{"compound": "Al3O3N in non-crystalline form", "system": "reaction Al-O + H2O → Al-OH + H-O of one molecule with one Al-O bond, at one 1.85 Å bond picked for a low transition state, with the attacked Al bonded to 4 O and 1 N, and the leaving O to 3 Al at angles of 132° and 139° to the bond, with the molecule beside it, before it reacts", "method": "r²SCAN+rVV10", "remark": "a learned potential made the glass; other bonds change too", "Bader charge on Al at the site of attack [e]": 2.49, "Bader charge of the leaving oxygen [e]": -1.65, "Bader charge of the oxygen from the molecule [e]": -1.36, "net atomic charge of the transferred H from Bader analysis [e]": 0.66}
{"compound": "Al2O3 in non-crystalline form", "system": "reaction Al-O + HCl → Al-Cl + H-O of one molecule with one Al-O bond, at one 1.76 Å bond picked for a low product, with the attacked Al bonded to 4 O, and the leaving O to 3 Al at angles of 97° and 128° to the bond, before the molecule comes", "method": "r²SCAN+rVV10", "remark": "a learned potential made the glass", "Bader charge on Al at the site of attack [e]": 2.49, "Bader charge of the leaving oxygen [e]": -1.66}
{"compound": "Al2SiO5 in non-crystalline form", "system": "reaction Al-O + HF → Al-F + H-O of one molecule with one Al-O bond, bare site, one typical 1.75 Å bond, target Al with 4 O neighbors, leaving O with 3 Al neighbors, angles to the bond 93° and 146°", "method": "r²SCAN+rVV10", "remark": "a learned potential made the glass", "Bader charge on Al at the site of attack [e]": 2.49, "Bader charge of the leaving oxygen [e]": -1.66}
{"compound": "MgAl2O4 in non-crystalline form", "system": "reaction Al-O + H2O → Al-OH + H-O of one molecule with one Al-O bond, at one 1.82 Å bond picked as typical, with the attacked Al bonded to 5 O, and the leaving O to 2 Al and 1 Mg at angles of 98° and 116° to the bond, in the product", "method": "r²SCAN+rVV10", "remark": "a learned potential made the glass; other bonds change too; the molecule falls apart with no barrier", "Bader charge on Al at the site of attack [e]": 2.49, "Bader charge of the leaving oxygen [e]": -1.54, "Bader charge of the oxygen from the molecule [e]": -1.49, "net atomic charge of the transferred H from Bader analysis [e]": 0.65}
{"compound": "Zr2Al2O7 in non-crystalline form", "system": "reaction Al-O + HF → Al-F + H-O of one molecule with one Al-O bond, at one 1.84 Å bond picked for a low transition state, with the attacked Al bonded to 5 O, and the leaving O to 2 Al and 1 Zr at angles of 99° and 106° to the bond, in the product", "method": "r²SCAN+rVV10", "remark": "a learned potential made the glass; other bonds change too; the molecule falls apart with no barrier; the attacked bond doesn't fully break", "Bader charge on Al at the site of attack [e]": 2.53, "Bader charge of the leaving oxygen [e]": -1.45, "Bader charge of the fluorine from the molecule [e]": -0.84, "net atomic charge of the transferred H from Bader analysis [e]": 0.64}
{"compound": "amorphous HfAl2O5", "system": "reaction Al-O + NH3 → Al-NH2 + H-O of one molecule with one Al-O bond, at one 1.8 Å bond picked for a low transition state, with the attacked Al bonded to 4 O, and the leaving O to 3 Al at angles of 120° and 131° to the bond, with the molecule beside it, before it reacts", "method": "r²SCAN+rVV10", "remark": "a learned potential made the glass; other bonds change too", "Bader charge on Al at the site of attack [e]": 2.48, "Bader charge of the leaving oxygen [e]": -1.65, "Bader charge of the nitrogen from the molecule [e]": -1.40, "net atomic charge of the transferred H from Bader analysis [e]": 0.43}
{"compound": "AlN in non-crystalline form", "system": "reaction Al-N + NH3 → Al-NH2 + H-N of one molecule with one Al-N bond, at one 1.84 Å bond picked as typical, with the attacked Al bonded to 4 N, and the leaving N to 4 Al at angles of 85°, 126° and 129° to the bond, in the product", "method": "r²SCAN+rVV10", "remark": "a learned potential made the glass; other bonds change too; the attacked bond doesn't fully break", "Bader charge on Al at the site of attack [e]": 2.44, "Bader charge of the leaving nitrogen [e]": -2.05, "Bader charge of the nitrogen from the molecule [e]": -1.59, "net atomic charge of the transferred H from Bader analysis [e]": 0.37}